Q: What does HSE06 give for TiWN$_{2}$ (space group Pmm2)?
A: The calculated band gap is 0.0 eV.